Computed values

Within MACE-MPA-0 (machine-learned potential), HfTiPd [P4/nmm] is found to have a min. optical phonon freq. at Γ (imag. as negative) of 67.42 cm-1.
GaAlAsSb [R3m, No. 160] was studied in PBEsol, where its min. optical phonon freq. at Γ (imag. as negative) equals 38.69 cm-1.
Within rVV10, tetradymite-type Bi2Te2Se [R-3m] (-1.5% uniaxial strain along [1-100]) is found to have a min. optical phonon freq. at Γ (imag. as negative) of 36.59 cm-1.
Within r2SCAN, Sc2YAlN4 [P4mm] is found to have a min. optical phonon freq. at Γ (imag. as negative) of -220.8 cm-1.
lanthanum lutetium yttrium oxide (LaLuY2O6) [Pm, No. 6] (+0.5% [100] uniaxial strain) was studied in r2SCAN, where its min. optical phonon freq. at Γ (imag. as negative) equals 81.39 cm-1, its ε_∞ (isotropic average) equals 4.237 and its polarization-averaged long-wavelength refractive index equals 2.058.
Within vdW-DF2, intermetallic VRuIrPt [Pmmm, No. 47] is found to have a min. optical phonon freq. at Γ (imag. as negative) of -68.63 cm-1.
Within r2SCAN, tantalum nickel silicide (TaNiSi) [F-43m, No. 216] ((001)-plane biaxial strain: +1%) is found to have a min. optical phonon freq. at Γ (imag. as negative) of 230.1 cm-1.
intermetallic TaCu5 [P-62m, No. 189] was studied in PET-MAD-S 1.6 (machine-learned potential), where its min. optical phonon freq. at Γ (imag. as negative) equals 96.88 cm-1.